First-principles data

(100) CsCNS surface (Pnma, No. 62), 15.9 Å thick layer by LDA → ionization potential 5.73 eV
VTa2NbC4 (Pmm2, No. 25), neutral vanadium-site vacancy, pure-element reservoirs, 32-atom supercell by r2SCAN → E_form 3.84 eV
Co2FeAl (P4/mmm) by EAM (force field) → bulk modulus B_0 139 GPa
PbGe (F-43m) by PBE → average volume per atom 33.4 Å3/atom
(10-10) Pd2Si surface (P-62m, No. 189), 16.8 Å thick layer by PET-MAD-S 1.6 (machine-learned potential) → surface formation energy 1.63 J m⁻²
Ti2TaNbRu8Al4 (I4/mmm) by PBE → average volume per atom 14.4 Å3/atom
(11-20) AlB2-type CrB2 surface (P6/mmm, No. 191), 4.4 Å thick layer by CHGNet 0.3.0 (machine-learned potential) → surface formation energy 1.51 J m⁻²
AgAl3 (C2/m), (100) surface, 4.8 Å film by PBE → WF 4.29 eV
gamma-Ge3N4 (Fd-3m), C substituting for N, 6.25% C by revPBE+D3(BJ) (remark: doubtful) → total magnetic moment per cell 0.499 μB, maximum spin magnetic moment on a single atom 0.075 μB
(11-20) CoAg surface (R-3m, No. 166), 5.4 Å thick layer by PBE → net spin moment 0.90 μ_B/atom
In2AlGaSb4 (I-42m, No. 121) by PET-MAD-S 1.6+D3(BJ) (machine-learned potential) → average volume per atom 31.5 Å3/atom
HfZr2Ta3N6 (P-62m, No. 189) by PET-OMAD-S (machine-learned potential) → average volume per atom 11.0 Å3/atom
ZrO2 (P42/nmc) by HSE06@PBE → calculated band gap 6.06 eV [experimental value: band gap 5.8 eV (tetragonal)]
(110) PbGe5 surface (C2/m, No. 12), 8.0 Å thick layer by r²SCAN+D3(BJ) → N(E) within ~0.2 eV of E_F 0.268 states/eV per atom
Mo4S3Se5 (P3m1), neutral S vacancy (site 3 of 3), 36-atom cell, from the pure elements by LDA (remark: doubtful: it includes the strain energy of another functional's geometry) → E_form 3.99 eV
(010) ZrPtSi2 surface (Pmc2_1, No. 26), 20.8 Å thick layer by r2SCAN (remark: doubtful: it includes the strain energy of another functional's geometry) → surface formation energy 2.44 J m⁻²
(110) anatase TiO2 surface (I4_1/amd, No. 141), 6.7 Å thick layer by PBEsol → conduction band minimum below the vacuum level 4.33 eV [experimental value: TiO2 (anatase, I41/amd): electron affinity 3.9 eV]
BaMn2Sb2 (I4/mmm) by PBE (remark: not the ground state) → average volume per atom 27.3 Å3/atom
Hf5ZrN6 (P2/m, No. 10), neutral Hf-site vacancy (site 3 of 3), pure-element reservoirs, 24-atom supercell by MACE-MPA-0 (machine-learned potential) → E_form 2.24 eV
(11-20) TiNb2MoN4 surface (P-6m2, No. 187), 7.3 Å thick layer by r2SCAN → N(E) within ~0.2 eV of E_F 0.644 states/eV per atom
MoSn3O8 (Cmmm), P substituting for O (site 1 of 3), 3.12% P by PBEsol → a-axis lattice constant 6.771 Å, unit-cell edge length b 6.736 Å, c lattice constant 6.510 Å, ⟨d_NN⟩ (dopant site, 3-fold coordination) 2.411 Å, change in cell volume per atom 2.703 %
InGa5N6 (P3m1, No. 156), neutral N-site vacancy (site 1 of 6), pure-element reservoirs, 36-atom supercell by PBEsol (remark: doubtful: it includes the strain energy of another functional's geometry) → E_form 3.73 eV
Sn3Ge2Si (P3m1, No. 156), As dopant on a Si site, substituted fraction x = 1/4 by PBE → a-axis lattice constant 4.391 Å, c lattice constant 10.73 Å, ⟨d_NN⟩ (dopant site, 4-fold coordination) 2.703 Å, change in cell volume per atom 1.549 %
NiSi (Pmmn), neutral C interstitial, 32-atom cell, Ni-rich by PBEsol → E_form 3.65 eV